Simulation summary

Q: What does transition-state theory on RPBE give for one adsorbed Ta atom on an Al(100) substrate (remark: the same calculation in r2SCAN+rVV10 missed its lab check on barriers; the adatom is metastable, as it's lower once it enters or rearranges the surface; the prefactor is assumed, and may be tenfold off)?
A: The atomic exchange rate per path, adatom with surface atom, at 25 °C is 1.4e+11 s⁻¹ and the atomic exchange rate per path, adatom with surface atom, at 100 °C is 3.8e+11 s⁻¹.